DFT results

Compound & Symmetry & System & Functional & Remark & Result \\
\hline
scheelite calcium tungstate & - & - & mBEEF & - & calculated widest band gap in the vicinity of the Fermi level 4.600 eV; calculated occupied-unoccupied gap 4.600 eV \\
Zr$_4$Pd$_2$Bi$_3$Sb$_3$ & Fmm2 & - & PET-OMat-S (machine-learned potential) & - & bulk modulus B 91 GPa \\
silver tricyanomethanide & Ima2 & bromine-on-silver substitution ($\mathrm{Br_{Ag}}$), 1 in 4 & revTPSS & doubtful: it includes the strain energy of another functional's geometry & substitution energy 0.94 eV \\
NaCoF$_3$ & Pnma & (100) slab, 11.2 Å film & r²SCAN & not the ground state & ionization energy 5.44 eV \\
Ag$_2$Cu$_3$F$_8$ & C2/m & (110) slab, 10.2 Å film & PBEsol & - & magnetization M 0.23 μ_B/atom \\
Mg$_3$La$_3$Cu$_3$As$_2$P$_4$ & Cm & - & AM05 & - & harmonic average of the effective mass of holes over crystal directions 0.360 m_e \\
TaPtSe$_3$Te & Cm & niobium-on-tantalum substitution ($\mathrm{Nb_{Ta}}$), 16.7% Nb & HSE06+D3(BJ) & doubtful: the cell isn't fully relaxed & N(E) within ~0.4 eV of E$_F$ 0.340 states/eV per atom \\
CsAuF6 & R-3 & (11-20) surface, 4.0 Å film & HISS & - & ionization energy 11.26 eV \\
Sc$_3$SnO & C2/m & - & SG4 & - & N(E) within ~0.4 eV of E$_F$ 0.863 states/eV per atom \\
MnPd$_3$Pt$_2$ & C2 & - & BLYP & not the ground state; doubtful: it includes the strain energy of another functional's geometry & ΔH$_{mix}$ relative to MnPt$_5$ (C2/m) and MnPd$_5$ (C2/m) -26.60 meV/atom \\
SnGeO3 & P21/c & sheet, 1 layer & HSEsol+SOC & - & calculated smallest valence-to-conduction band gap at the same k-point 3.341 eV; harmonic average of the effective mass of holes over crystal directions 0.934 m_e \\
FeCo4Ge & C2/m & - & HISS & - & N(E) within ~0.2 eV of E$_F$ 0.209 states/eV per atom; spin polarisation near the Fermi level -3.09 %; maximum atom-resolved spin moment 3.260 μB \\